DFT results

PBEsol+DMFT run on hexagonal Co3GaSc2(10-10) surface (#194), film 8.6 angstroms in thickness finished: max. long-lived d moment (PM state) = 0.722 μ_B, largest instantaneous d-electron local moment = 1.523 μ_B, quasiparticle mass enhancement 1/Z = 1.829
PET-OMat-S (machine-learned potential) run on monoclinic Al2CuLaPt4 (#12) finished: V/N = 17.6 Å^3/atom
HSE06 run on Ti2MoAu (P4/mmm), (110) surface, 4.5 Å film finished: work function = 4.20 eV
MS-PBEl run on cubic Al12Ru (#204), Va(Al)× center, calculated in a cell of 26 atoms finished: DOS within ~0.4 eV of E_F = 0.285 states/eV per atom
HSE03+SOC run on tetragonal Hf2ScSi2(100) surface (#127), film 7.0 angstroms in thickness finished: calculated band-gap energy = 0.00 eV
PBEsol run on orthorhombic AuGa2LaPt (#67), Ir(Pt) center, 1/6 substitution finished: lattice constant a = 6.267 Å, b-axis lattice constant = 6.121 Å, c-axis length = 10.27 Å, ⟨d_NN⟩ (dopant site, 5-fold coordination) = 2.517 Å, volumetric strain based on volume per atom = -0.252 %
BEEF-vdW run on triclinic Ir2Rh3 (#2) finished: DOS within ~0.4 eV of E_F = 1.200 states/eV per atom
SG4 run on hexagonal P2PdW (#194), Se(P) center, 1/16 substitution finished: DOS within ~0.4 eV of E_F = 0.290 states/eV per atom
r²SCAN run on tetragonal AgMg6Rh (#139), Va(Rh)× center, calculated in a cell of 72 atoms finished: DOS within ~0.4 eV of E_F = 0.334 states/eV per atom
vdW-DF run on tetragonal Au4Ba3La (#123), La(Ba)× center (8-fold site), calculated in a cell of 32 atoms finished: DOS within ~0.4 eV of E_F = 0.754 states/eV per atom
PBEsol+DMFT run on trigonal Bi2PdSn3Sr3 (#157), Sn(Bi)× center, calculated in a cell of 27 atoms finished: max. long-lived d moment (PM state) = 0.014 μ_B, largest instantaneous d-electron local moment = 0.627 μ_B
r²SCAN+rVV10 run on orthorhombic O4TaY(100) surface (#31), film 3.5 angstroms in thickness finished: ionization potential (IP) = 6.09 eV